We ran HSE06 on interstitial H in a non-crystalline In-Ga-Zn mixed oxide (In:Ga:Zn = 2:1:1 by moles of metal) (171-atom model no. 4) (remark: a learned potential made the glass; not checked against measurements; the RPA puts such levels lower in energy) and found that its thermodynamic transition level (+1/-1) below EC (most favorable site per charge state, only hydride configurations at q = -1) is -0.91 eV and its EC − ε(+1/-1) with each charge state at its lowest-energy site is -0.64 eV.
We ran r2SCAN + Boltzmann transport with a constant mean free path on Ag (silver) (crystal structure from r2SCAN) (remark: this method missed its lab check) and found that its ordinary Hall effect (OHE) coefficient at 295 K (weak field, negative for electrons) is -0.716 ×10⁻¹⁰ m³/C.
We ran r2SCAN-D4//PBE0-D3(BJ) on the gas-phase reaction Al(N(CH3)2)2(CH3O) → Al(N(CH3)2)2 + CH3O (remark: not checked against measurements) and found that its reaction enthalpy ΔrH at T = 298 K is 444.7 kJ/mol.
When gaseous SiFCl2I (name: dichlorofluoroiodosilane) is calculated with r2SCAN-D4//ωB97X-D3(BJ) (remark: not checked against measurements), the adiabatic electron affinity (EA_a) is 1.27 eV and the VDE of the anion is 2.79 eV.
We ran r2SCAN on K replacing Ga (K_Ga) in β-gallium oxide in C2/m (4i Wyckoff site, 6 O neighbours, mean distance 2.00 Å) and found that its nearest-neighbour K–O distance, charge state -1 is 2.28 Å, its K off-site displacement, q = -1 is 0.34 Å, its nearest-neighbour K–O distance, charge state -2 is 2.29 Å and its K off-site displacement, q = -2 is 0.25 Å.
When zinc blende AlN with Be on 2.08% of the cation sites and O on 2.08% of the anion sites (stress-free, one quasi-random Al47BeN47O cell) is calculated with r2SCAN (remark: not checked against measurements), the energy above the wurtzite phase is 48.1 meV per formula unit.
When an In atom (bonded to 5 O; to 6 O without the defect; 2.48 Å from the defect) at an O vacancy (charge +2; the missing O was bonded to 1 In, 1 Ga and 1 Zn; nearest metals Zn at 2.0 Å, Ga at 2.3 Å, In at 2.5 Å, Ga at 3.1 Å and Ga at 3.3 Å) in a-InGaZnO₄ is calculated with HSE06 on r2SCAN geometries (remark: such values missed their lab check, which had only other elements; a learned potential made the glass), the ¹¹⁵In nuclear quadrupole coupling constant (C_Q) is 353 MHz.
We ran LDA on polar orthorhombic (Pca21) ZrO2 with Ti on 6.25% of the cation sites ((001) film at -3% biaxial strain, one quasi-random Zr30Ti2O64 cell, uniform polarization reversal with oxygen crossing the cation planes, through Pbcm) (remark: the same calculation in r2SCAN+rVV10 missed its lab check; real films switch at far lower fields) and found that its intrinsic coercive field from the maximum slope of the switching path, forward is 14.6 MV/cm and its ideal coercive field from the steepest point of the switching energy profile, backward is 15.0 MV/cm.